Simulation summary

Q: What does HSE06 hybrid DFT give for Co$_{5}$RuNi$_{6}$Cu$_{3}$ (No. 157) (remark: doubtful)?
A: The enthalpy of mixing ΔH$_{mix}$ from the P$\bar{3}$m1 end members Co$_{2}$Ni$_{2}$Cu and Ru$_{2}$Ni$_{2}$Cu is -13.97 meV atom⁻¹.

Task: estimate the HSE06 hybrid DFT result for CoRu5Ni6Cu3 (P31m) (remark: doubtful).
Answer: enthalpy of mixing ΔH$_{mix}$ from the P$\bar{3}$m1 end members Co$_{2}$Ni$_{2}$Cu and Ru$_{2}$Ni$_{2}$Cu -76.25 meV atom⁻¹